Computed values

With LDA, we obtain for In4TeSe2S (space group P3m1) (remark: without LO-TO splitting) an ω_max(Γ) of 252 1/cm.